gaseous VCl3(OSiMe3) was studied in PBE0-D3(BJ), where its d_min(V-Cl), central atom to ligand equals 2.143 Å, its maximum V-Cl distance between the central atom and its ligands equals 2.161 Å, its V-O bond distance, center to ligand equals 1.695 Å, its intrinsic atomic orbital charge on the central V equals 1.28 e and its Q_Bader of the central V equals 1.98 e.
Within ωB97X-D3(BJ), gaseous VCl3(NMe2) (name: trichloro(dimethylamido)vanadium) is found to have a length of the shortest bond between central V and ligand Cl of 2.155 Å, a maximum centre-to-ligand V–Cl distance of 2.166 Å, a V-N internuclear distance of 1.771 Å, a minimum bond angle θ(Cl–V–Cl) of 110 deg, a maximum bond angle θ(Cl-V-Cl) of 115 deg and a minimum Cl-V-N angle of 105 deg.